binary-encounter-Bethe (BEB) theory on Hartree-Fock orbitals with an ωB97M-V threshold run on gaseous VO(NH2)2, name: diamidooxovanadium (remark: not checked against measurements; its ionization threshold is unsure) finished: Maxwellian electron-impact ionization rate coefficient at Te = 2 eV = 2.2e-16 m³/s, Maxwellian electron-impact ionization rate coefficient at Te = 3 eV = 1.7e-15 m³/s
r2SCAN+rVV10 with PBEsol's Born charges and ε∞ run on (Bi, Ta) co-doped anatase TiO2 (1 Bi_Ti + 1 Ta_Ti in 16 f.u.), lowest arrangement found, stress-free, space group P1, the ideal anatase cell's axes a ≤ b, single domain at 0 K and fixed strain (remark: this method missed its lab check; seems to include a switch that may be irreversible; the cell is polar, so this may be a frozen ferroelectric's response) finished: ΔD/(ε0 ΔE) along b between E = ±1 MV/cm = 82.1, electric-field-induced polarisation at 1 MV/cm along the stiffer of +b and −b = 4.85 μC cm⁻², stored energy density at 1 MV/cm along the b axis for the stiffer field polarity = 2.40 J/cm³, P_ind along b at 1 MV/cm (softer field polarity) = 9.51 μC cm⁻², ESD at 1 MV/cm along b (softer bias polarity) = 3.04 J/cm³
harmonic transition-state theory on r2SCAN+rVV10//rev-vdW-DF2 run on the reaction Hf(NH3)CpCl3* → Hf(NH3)CpCl2* + Cl* on Hf/N-terminated HfN(100) (remark: the same calculation in rev-vdW-DF2 missed its lab check on barriers; an adsorbate's ring lies on the surface, and has nearly left its metal) finished: base-10 logarithm of the forward reaction rate constant in s⁻¹ at 200 °C = 5.6, base-10 logarithm of the forward reaction rate constant in s⁻¹ at 300 °C = 7.0, base-10 logarithm of the forward reaction rate constant in s⁻¹ at 400 °C = 7.8
r2SCAN+rVV10 run on β-Si3N4(0001) functionalized with NH2 at 6.0/nm² and NH at 6.0/nm², band of the Si-N stretch of NH2 bonded to Hf and Si (the lower in wavenumber of 2 such; one mode per cell) at the reacting site after the step N-H* + HfBr4 → N-HfBr3* + HBr, 1.5 nm² cell (remark: such values missed their lab check in r2SCAN+rVV10; the product may have lower forms; less sure, as it couples to atoms that were held) finished: ν̃_harm = 750 1/cm, harmonic vibrational frequency upon H-to-D isotopic substitution = 722 1/cm
transition-state theory on HSE06-D3(BJ)//r2SCAN+rVV10 run on otherwise H-covered Si(110), reaction Si2H6(g) → SiH3* + SiH3* (dissociative adsorption) at two top atoms that face each other across a trough (bare Si and bare Si), 1.25 nm² cell (remark: r2SCAN+rVV10 missed its lab check on barriers; a barrierless path may exist) finished: log10 of the rate constant in s⁻¹ from the adsorbed state at 800 °C = 9.3, log10 of the rate constant in s⁻¹ from the adsorbed state at 1000 °C = 9.6
transition-state theory on r2SCAN+rVV10 run on one Nb atom adsorbed on bare NiSi(010) (Pnma, b < a and b < c) (remark: this method missed its lab check on barriers; the adatom is only metastable, as it can enter the surface; probably depends on the cell's size; the thin slab distorts; the surface is metastable, as it has a lower form) finished: hop frequency per pathway in the second easiest direction at 25 °C = 1e-30 s⁻¹, hop frequency per pathway in the second easiest direction at 100 °C = 4.3e-22 s⁻¹, hop frequency per pathway in the second easiest direction at 250 °C = 3e-12 s⁻¹, hop frequency per pathway in the second easiest direction at 400 °C = 8.6e-07 s⁻¹
HSE06 run on near-interface O vacancy with incorporated H in the SiO2/Si(001) stack, 0.5 Å into the amorphous SiO2 from interface 1 (remark: one site in one model) finished: total spin moment in charge state 0 = 1 μ_B, d(H–Si), shortest bond of the H atom, q = 0 = 1.470 Å, IAO charge on the hydrogen atom (q = 0) = -0.15 e, max. Hirshfeld spin per atom (Si, q = 0) = 0.46 μ_B
r2SCAN-D4//ωB97X-D3(BJ) run on intermediate of the gas-phase oxidative addition Ru(cod)(CO)2 + HCl → RuH(cod)Cl(CO)2, singlet, with both the old and the new bonds; cod: 1,5-cyclooctadiene (remark: not checked against measurements) finished: relative enthalpy at 298 K (vs. separated reactants) = -28.1 kJ mol⁻¹
HSE06 run on substrate-free 1L-BiOCl with one adsorbed Cl atom (remark: such values missed their lab check) finished: E(0/-) - E_VBM = 1.27 eV, E_CBM - E(0/-) = 2.50 eV, ε(0/-1) − E_vac = -6.91 eV
PBEsol on HSE06 geometries run on monoclinic HfO2 (P21/c), F-on-O substitution next to a S-on-O substitution (FO–SO), charge 0, spin 1/2, on the O site with 3 Hf at a mean 2.08 Å and the O site with 3 Hf at a mean 2.08 Å, about C1 symmetry (remark: this charge is never the stable one) finished: total spin population on the F atoms = 0.04 electrons, total spin population on the Hf atoms = 0.64 electrons, total spin population on the O atoms = 0.30 electrons, total spin population on the S atoms = 0.02 electrons
DD-r2SCAN run on ZrHfO4 (Pc), Y-on-Zr substitution next to an interstitial H atom (Y_Zr–H_i), net spin 1 μB at charge +1 and 0 μB at charge 0, in a metastable form at charge 0 (remark: the same atoms are lower as another defect; such values missed their lab check) finished: vertical transition energy for radiative electron capture, initial charge state +1 = 4.07 eV
harmonic transition-state theory on RPBE//rev-vdW-DF2 run on reaction PtCl2(CO)2* + Si* → PtCl(CO)2* + SiCl* on Si-terminated PtSi(011) (axes b < a < c) precovered with 15.8 Si per nm², 1.58 nm² cell (remark: the surface itself rearranges; an adsorbed state may be short-lived; the search may have missed a lower arrangement of the layer; a lower path, on which other bonds change too, may exist; the barrier may be too low, as DFT didn't follow the whole path; DFT didn't follow the whole path; may be too fast, as any rise to the separated fragments isn't counted; further bonds break past the saddle) finished: log10 of the forward rate constant in site⁻¹ s⁻¹ at 200 °C and unit coverages = 0.7, log10 of the forward rate constant in site⁻¹ s⁻¹ at 300 °C and unit coverages = 2.9, log10 of the forward rate constant in site⁻¹ s⁻¹ at 400 °C and unit coverages = 4.4
HSE06 run on O vacancy near the a-Al2O3/ZnO(11-20) interface, 1.7 Å into the amorphous Al2O3 from interface 1, total charge 0, reaction: the O vacancy + H2 → 2 H on its cations (remark: one path at one site in one model; the products have a lower arrangement; not checked against measurements) finished: final-state energy on the reaction path, measured from the unreacted neutral site and isolated H2 = -0.04 eV
r²SCAN run on GaN in the flat-layer P6_3/mmc-type hexagonal structure (planarity imposed), with Ca on 16.7% and Si on 16.7% of cation sites, clamped to the wurtzite phase's (0001) plane at +2% biaxial strain, one quasi-random Ga32Ca8Si8N48 cell (remark: not checked against measurements) finished: energy relative to the wz film = 430.0 meV per formula unit
r2SCAN-D4//ωB97X-D3(BJ) run on the reactant complex of the gas-phase ligand exchange AlH(CH3)2 + Si(CH3)3(N(CH3)2) → Al(N(CH3)2)(CH3)2 + SiH(CH3)3, singlet (remark: not checked against measurements) finished: relative enthalpy at 298 K (vs. separated reactants) = -109.1 kJ mol⁻¹
r²SCAN run on amorphous Ga-Zn-O with Ga:Zn = 5:1, Zn atom (bonded to 4 O; 3.74 Å from the defect) at an O vacancy (charge 0; the missing O was bonded to 2 Ga and 1 Zn; nearest metals Zn at 1.6 Å, Ga at 1.7 Å, Ga at 1.7 Å, Ga at 3.2 Å and Ga at 3.7 Å) (remark: such values missed their lab check; a learned potential made the glass) finished: ⁶⁷Zn C_Q = 15.9 MHz, EFG tensor asymmetry = 0.65
r2SCAN+rVV10 + harmonic transition-state theory on rescaled rev-vdW-DF2 geometries and vibrations run on subsurface S migration toward the (100) surface of Rh, 1.7 S atoms/nm², from its most stable site 2.15 to 4.3 Å deep to that on the surface (remark: not checked against measurements; the saddle leads to a state with a displaced host atom) finished: common logarithm of the first-order rate constant (s⁻¹) at 200 °C = 9.3, common logarithm of the first-order rate constant (s⁻¹) at 300 °C = 10.0, common logarithm of the first-order rate constant (s⁻¹) at 400 °C = 10.5
r2SCAN+rVV10 run on wurtzite Al0.67Sc0.33N(0001) capacitor with short-circuited Mo(110) electrodes, 8 cation planes thick, ordered alloy with zigzag chains of the rarer cation, bcc Mo strained to fit the film, abrupt single-domain model, with Al in place of all the outermost cations at its top interface (remark: not checked against measurements; such voltages were far off in lab checks, mostly with the wrong sign) finished: (φn^top − φn^bottom)/e at zero displacement field = -0.02 V
r2SCAN on HSE06 geometries run on bixbyite Y2O3, Ge-on-Y substitution next to a vacant O site (GeY–VO), charge -2, spin 1/2, on the Y site with 6 O at a mean 2.28 Å, about C1 symmetry, nucleus: Y with 5 O at 2.23 to 2.29 Å, 3.24 Å from the atom with the most spin (remark: the isotropic part lacks core polarization) finished: A_iso(⁸⁹Y) = -8.47 MHz, A_dip(⁸⁹Y) (A∥ = A_iso + 2A_dip) = -1.69 MHz
PBEsol on r2SCAN geometries run on ZrN (Fm-3m), Sb-on-Zr substitution (SbZr), rich limits set by the pure elements or spontaneous vacancies, ignoring other compounds (remark: not checked against measurements) finished: solution energy of Sb under Zr-rich conditions, relative to bulk Sb = 6.45 eV, solution energy of Sb under N-rich conditions, relative to bulk Sb = 3.47 eV
r2SCAN + T-matrix and Boltzmann transport run on zincblende InP, interstitial As atom (As_i), neutral, 1 unpaired electron, 1e20 defects/cm³ (remark: this method missed its lab check; leaves out scattering by the defect's spin or reorientation; its structure depends on the supercell's size) finished: decrease in the lattice contribution to the thermal conductivity at room temperature = 75 %, 1/κ_defective − 1/κ_pristine at room temperature = 46 m K/kW
r2SCAN-D4/SMD//B3LYP-D4 run on the aqueous reaction H2O2 + Ge(GeH3)3(OGeH3) → Ge(OOH)(GeH3)3 + GeH3(OH), undissociated molecules at 1 mol/L in pure water, no explicit solvent (remark: checked against only a few measurements) finished: Gibbs free energy change for the reaction at 25 °C = -6.2 kJ mol⁻¹
HSE06-D3(BJ)//r2SCAN+rVV10 run on α-AlF3(01-12) at the pentacoordinated surface site, ligand transfer F* + BCl3 → Cl* + BFCl2, which hands Cl to a top Al atom (originally bonded to 5 F), 1.92 nm² cell (remark: not checked against measurements; the ligand ends on another atom) finished: ΔE_rxn from the most strongly bound state found to the separated products = 1.06 eV
HSE06 ΔSCF on r2SCAN+rVV10 geometries run on hydroxylated hexagonal La2O3(0001) (10.0 OH/nm²), surface O atom (bonded to H and 2 La, and to Zr of the adsorbate; level with the adsorbate-free surface's top heavy atom) beside the adsorbed product of the step O-H* + O-Zr(NMe2)3* → (O)2Zr(NMe2)2* + HNMe2 (earlier: Zr(NMe2)4 binds at O-H and loses NMe2 as HNMe2), coverage 0.83 per nm² (remark: its lab check passed, but had no case like this; one of several forms of this termination; the surface is metastable, as it has a lower form; the substrate's O line converged slowly; the product may have lower forms; a little less sure, as it converged slowly) finished: O 1s BE shift from the substrate signal = 2.76 eV